* Ga4NAs2Sb (space group I-4): r²SCAN lowest zone-center optical phonon frequency (negative if imaginary) 83.02 cm^-1
* ordered W0.5Mo0.5Si (space group P4mm): RPA@r²SCAN enthalpy of formation -0.28 eV per atom
* Pd5Pt (space group P4/mmm): r²SCAN atomic volume 15.0 Å^3/atom
* BaSn2 (space group Pnma): r²SCAN theoretical E_gap 0.27 eV
* Sr4PbS5 (space group I4/mmm): PBEsol m_e* 0.21 m0
* PdTeIBr (space group P2_1/m): GAM (remark: doubtful: it includes the strain energy of another functional's geometry) enthalpy of formation -0.26 eV per atom
* Sr6Bi3IBr2 (space group C2/m), (001) in-plane biaxial strain of +4.5%, no out-of-plane cell relaxation: r²SCAN (remark: without LO-TO splitting) highest optical phonon frequency at Γ 122 cm^-1
* WRh5Al4 (space group P4/mmm): OFR2 (remark: doubtful: it includes the strain energy of another functional's geometry) enthalpy of formation -0.87 eV per atom